DFT results

A neutral aluminum vacancy defect (VAl) in CaCu$_2$AlS$_4$ (I$\bar{4}$2m, #121) (cell size N$_{atoms}$ = 32) was studied in r2SCAN meta-GGA, where its average outward displacement of the defect's nearest neighbors equals -0.027 Å and its largest displacement of a host atom equals 0.207 Å.
HfTi4C2N3 (R3m) was studied in r²SCAN-L, where its N(E) within ~0.4 eV of E$_F$ equals 0.347 states/eV per atom.
Within SevenNet-l3i5 (machine-learned potential), Zr$_3$GeO$_8$ (P$\bar{4}$3m, #215) is found to have a bulk modulus of 211 GPa.
Within r2SCAN meta-GGA, SrPtGa$_6$ (P4/mmm, #123) is found to have a N(E) within ~0.4 eV of E$_F$ of 0.270 states/eV per atom.
A neutral zirconium vacancy defect (VZr) in Hf$_2$Zr$_2$C$_3$ (P$\bar{1}$, #2) (cell size N$_{atoms}$ = 28) was studied in r2SCAN meta-GGA, where its N(E) within ~0.4 eV of E$_F$ equals 0.328 states/eV per atom.
A (0 0 1)-oriented surface of Cd$_2$CuP$_2$O$_8$ (P$\bar{1}$, #2) (13.0 Å thick layer) was studied in TM, where its electron affinity χ equals 5.1 eV.
Cd$_2$Mn$_3$O$_8$ (C2/m, #12) was studied in PBEsol+DMFT (remark: not the ground state), where its largest long-lived d-shell local moment in the paramagnetic state equals 2.958 Bohr magnetons and its max. instantaneous d moment equals 3.152 Bohr magnetons.
A neutral copper vacancy defect (VCu) (site 1 of 2) in PtCu$_6$Zn (P4/mmm, #123) (pure-element reservoirs, 32-atom supercell) was studied in PET-MAD-S 1.6 (machine-learned potential), where its ΔE$_f$ equals 1.1 eV.
AgCu2I4 (I-4) was studied in HSE06 hybrid DFT, where its N(E) within ~0.4 eV of E$_F$ equals 0.615 states/eV per atom.
Copper-site iridium (IrCu) in Cu$_3$AsS$_4$ (P$\bar{4}$3m, #215) (on 1 of 12 sublattice sites) was studied in HSE06 hybrid DFT (remark: doubtful: it includes the strain energy of another functional's geometry), where its substitutional energy equals 1.4 eV.
Mg2PdGa3 (P63/mmc) was studied in optPBE-vdW, where its N(E) within ~0.4 eV of E$_F$ equals 0.280 states/eV per atom.
Niobium-site cadmium (CdNb) in niobium monosulfide (P3m1, #156) (on 1 of 18 sublattice sites) was studied in r2SCAN meta-GGA, where its cell parameter a equals 3.310 Å, its unit cell dimension c equals 3.345 Å, its average nearest-neighbor distance at the 6-coordinate dopant site equals 2.622 Å and its relative change in mean atomic volume equals 1.572 %.
A Bi substitutional on Mn in cubic K2MnH6 (Fm-3m) (1 in 4) was studied in r2SCAN meta-GGA, where its cell parameter a equals 8.238 Å, its average nearest-neighbor distance at the 6-coordinate dopant site equals 2.029 Å and its relative change in mean atomic volume equals 3.701 %.
Within r2SCAN meta-GGA, a (11$\bar{2}$0)-oriented surface of HfPd$_4$Al$_3$ (R$\bar{3}$m, #166) (11.0 Å thick layer) is found to have a mean nearest-neighbor separation of 2.617 Å, a slab thickness d between the centres of the outermost atoms of 9.083 Å and a shortest nearest-neighbor distance of 2.539 Å.
Ba$_6$GaBi$_2$ (P$\bar{6}$2m, #189) was studied in r2SCAN meta-GGA, where its enthalpy of formation equals -0.8 eV atom⁻¹.
LiIrBi2O6 (R3) was studied in DFT (PBEsol), where its N(E) within ~0.4 eV of E$_F$ equals 0.467 states/eV per atom.